Simulation summary

Compound & Space group & Method & Net magnetic moment [μB/atom] \\
\hline
Ru$_{2}$Ca$_{2}$O$_{7}$ & No. 46 & r²SCAN & 0.00 \\
ZrCr$_{2}$CsO$_{8}$ & No. 164 & r2SCAN+U & 0.08 \\
PtRh$_{2}$Mn & No. 123 & r²SCAN & 0.00 \\
Yb$_{2}$Te$_{4}$O$_{11}$ & No. 15 & r²SCAN & 0.12 \\
RhCo$_{3}$S$_{6}$ & No. 148 & r²SCAN & 0.00 \\
Ru$_{6}$Mn$_{5}$V & No. 65 & r²SCAN & 1.40 \\
CuPd$_{2}$Ti$_{3}$ & No. 65 & r²SCAN & 0.00 \\
U3Si & I4/mcm & r²SCAN & 0.40 \\
AlPt$_{3}$Pd$_{12}$ & No. 123 & r²SCAN & 0.16 \\
Cs4Sc3NpSe8 & R-3m & r2SCAN+rVV10 & 0.25 \\
Cs3KCa2F9 & P-3m1 & r²SCAN & 0.07 \\
Mn$_{3}$CuLa$_{4}$O$_{12}$ & No. 2 & r2SCAN+U & 0.50 \\
Pd$_{4}$NiFe & No. 12 & r²SCAN & 0.91 \\
Ba$_{6}$Sb$_{2}$NSe & No. 14 & r2SCAN+rVV10 & 0.10 \\
Co10SnB3 & Fm-3m & r²SCAN & 0.81 \\
Bi$_{2}$VHf$_{4}$ & No. 140 & r²SCAN & 0.00 \\
Sr5Ge2Bi2 & Cmce & r2SCAN+rVV10 & 0.00 \\
Ir$_{5}$Rh$_{4}$Fe$_{4}$ & No. 87 & r²SCAN & 0.00 \\
Nb$_{3}$UO$_{10}$ & No. 70 & r2SCAN+U & 0.07 \\
Mn$_{2}$LiCl$_{6}$ & No. 1 & r2SCAN+U & 0.00 \\
CaSr$_{5}$ & No. 59 & r²SCAN & 0.17 \\
Rb$_{2}$AsF$_{8}$ & No. 12 & r²SCAN & 0.09 \\
Bi$_{3}$SiO$_{7}$ & No. 173 & r²SCAN & 0.09 \\
NiNbBaAs$_{2}$ & No. 119 & r²SCAN & 0.00 \\